Computed values

Task: estimate the PW6B95-D3(BJ)//ωB97X-D3(BJ) result for the product complex of the gas-phase ligand exchange Co(acac)2 + SiH(CH3)3 → CoH(acac) + Si(CH3)3(OC(CH3)(CHC(CH3)(O))) (quartet; acac: acetylacetonate) (remark: not checked against measurements).
Answer: H_rel (298 K, separated reactants as zero) 56.5 kJ mol⁻¹

Q: What does DFT (r2SCAN) give for a metal with a share of the trapped electrons at an O vacancy (charge 0) in amorphous gallium zinc oxide with an atomic Ga:Zn ratio of 2:1 (remark: such values missed their lab check; a learned potential made the glass; some sites include a lasting rearrangement of the glass)?
A: The ⁷¹Ga nuclear quadrupole coupling constant C_Q (largest absolute value, 52 sites with Ga in that position) is 39.2 MHz, the 1σ spread in the absolute ⁷¹Ga quadrupole coupling constant C_Q across 52 sites where the atom is Ga is 6.8 MHz, the average absolute ⁷¹Ga C_Q of the 46 Ga sites with 3 O bonds is 22.0 MHz and the average absolute ⁷¹Ga C_Q of the 6 Ga sites with 4 O bonds is 17.2 MHz.